## B-type Y2O3(001) surface, 14.0 Å film
HSE06 results
mean distance to the nearest neighbour: 2.188 Å
distance between the film's outermost nuclei: 12.95 Å
shortest distance between two atoms: 2.017 Å

## strontium lanthanum copper telluride (SrLaCuTe3) (#11), (010) face, 4.4 Å film
HSE06 results
mean distance to the nearest neighbour: 2.848 Å
distance between the film's outermost nuclei: 3.745 Å
shortest distance between two atoms: 2.567 Å

## lead cadmium sulfide (Pb3CdS4) (#44), (100) face, 8.1 Å film
HSE06 results
mean distance to the nearest neighbour: 2.583 Å
distance between the film's outermost nuclei: 9.180 Å
shortest distance between two atoms: 2.446 Å

## VNiSi (Pnma), (010) surface, 5.3 Å film
PBEsol results
remark: doubtful
mean distance to the nearest neighbour: 2.305 Å
distance between the film's outermost nuclei: 3.772 Å
shortest distance between two atoms: 2.185 Å

## Ni-Au-Sn compound NiAu4Sn10 (#166), (0001) face, 19.9 Å film
r2SCAN results
mean distance to the nearest neighbour: 2.792 Å
distance between the film's outermost nuclei: 17.96 Å
shortest distance between two atoms: 2.661 Å

## rutile WO2(101) surface, 7.1 Å film
r2SCAN results
mean distance to the nearest neighbour: 1.917 Å
distance between the film's outermost nuclei: 5.816 Å
shortest distance between two atoms: 1.851 Å

## Sc-Pt-In compound ScPt2In, film with its surfaces parallel to the (110) planes, about 9 Å thick, with Ga for the outermost In
PBEsol results
mean distance to the nearest neighbour: 2.684 Å
height between the outermost atoms: 6.851 Å
distance from a replaced site to the nearest atom of the rest of the film: 2.690 Å

## palladium telluride (PdTe) (#160), (11-20) face, 11.0 Å film
r2SCAN results
mean distance to the nearest neighbour: 2.662 Å
distance between the film's outermost nuclei: 9.547 Å
shortest distance between two atoms: 2.633 Å

## Cr2O3, (010) film, about 8 Å thick, with Al for the outermost Cr
PBEsol results
mean distance to the nearest neighbour: 1.901 Å
height between the outermost atoms: 5.945 Å
distance from a replaced site to the nearest atom of the rest of the film: 1.823 Å

## ε-Ti2N (P42/mnm), (001) surface, 6.0 Å film
r2SCAN results
mean distance to the nearest neighbour: 1.974 Å
distance between the film's outermost nuclei: 4.475 Å
shortest distance between two atoms: 1.885 Å

## zircon-type VLuO4(100) surface (#141), 3.5 Å film
HSE06 results
mean distance to the nearest neighbour: 1.786 Å
distance between the film's outermost nuclei: 2.493 Å
shortest distance between two atoms: 1.676 Å

## Ca-Mg-Zn compound Ca3Mg2Zn2, film with its surfaces parallel to the (100) planes, about 11 Å thick (on the ordered crystal's own axes), with In for the outermost Mg
PBEsol results
mean distance to the nearest neighbour: 2.830 Å
height between the outermost atoms: 8.746 Å
distance from a replaced site to the nearest atom of the rest of the film: 2.754 Å